Computed values

r²SCAN gives interstitial O2 in low-density a-InGaZnO4 (4.75 g/cm³) (charge -2, as a peroxide ion, with O bonded to In at 2.12 Å, and O bonded to In at 2.15 Å, In at 2.16 Å) (remark: a learned potential made the glass; in a larger cell the conduction band may take its electrons) an internuclear separation of the bonded O–O pair of 1.474 Å, a highest harmonic frequency from a partial Hessian of the defect atoms only of 888 cm^-1 and an average partial charge of that oxygen from Bader analysis of -0.69 e.